First-principles data

Compound, Space group, System, Method, Remark, ΔEf [eV atom⁻¹]
rhombohedral Co4Ir3, R3m, -, PBEsol, -, 0.08
monoclinic In4S2Se3Te, Pm, "two-dimensional crystal, thickness 1 layer", SG4, doubtful: it includes the strain energy of another functional's geometry, -0.42
tetragonal Zn6Au3PdNi2, I4mm, -, SevenNet-0 (machine-learned potential), -, -0.30
pyroxene-type GaBiO3, -, -, r²SCAN+D4, doubtful: it includes the strain energy of another functional's geometry, -1.77
monoclinic Ni2PtCo3, C2/m, -, PBEsol, -, 0.00
In2AlGaSe6, P1, -, PET-OMat-S (machine-learned potential), -, -0.62
ZnCd3Sn4As6Sb2, P1, -, PET-MAD-S 1.6+D3(BJ) (machine-learned potential), -, -0.15
tetragonal In2Pt18Ti3Hf, I4mm, -, PET-OMAD-S (machine-learned potential), -, -0.78
orthorhombic NbMg2As3, Cmc2_1, -, PBEsol, -, -0.30
Ta2MoN3, P-62m, -, PBEsol, -, -1.06
monoclinic Mo3TaS6Te2, Cm, -, rev-vdW-DF2, doubtful: it includes the strain energy of another functional's geometry, -0.85
monoclinic lutetium pyrosilicate, P2_1/c, -, PBEsol+D3, doubtful: it includes the strain energy of another functional's geometry, -3.31
cubic V3Zr3C, Fd-3m, -, PET-MAD-S 1.6 (machine-learned potential), -, -0.25
rhombohedral CoMn2Fe6, R-3, -, MS0, doubtful: it includes the strain energy of another functional's geometry, 0.00
monoclinic HgFeO, C2/m, -, PBEsol, -, -0.48
Sc4TaP5, Immm, -, vdW-DF2, -, -1.30